First-principles data

cubic perovskite BaMoO$_{3}$ [#221], +1.2% isotropic strain within the (001) plane | r2SCAN | calculated energy band gap: 0.00 eV
Sr$_{2}$PdGa$_{3}$ [#187] | r2SCAN | formation energy from the elements: -0.64 eV per atom
Ge$_{5}$Si$_{3}$ [#8] | PET-OMat-S (machine-learned potential) (remark: without LO-TO splitting) | highest phonon wavenumber at q = 0 (without LO–TO splitting): 393 1/cm
BaCaNi$_{2}$Si$_{2}$ [#99] | HISS+SOC | mean atomic volume: 23.4 Å³/atom
CaScB$_{4}$ [#191] | HSEsol+SOC | lowest zone-center optical phonon frequency (negative if imaginary): 211.8 1/cm
Cd$_{4}$LaY [#216], using the Mg$_{4}$LaY cell parameters | PBEsol (remark: without LO-TO splitting) | highest phonon wavenumber at q = 0 (without LO–TO splitting): 150 1/cm
BaPtGaSn$_{2}$ [#107] | MS-B86bl | DOS near E$_{F}$ (about ±0.2 eV): 0.340 states/eV per atom
Ga4PAsSb2 [P-4m2] | rSCAN | mean atomic volume: 25.1 Å³/atom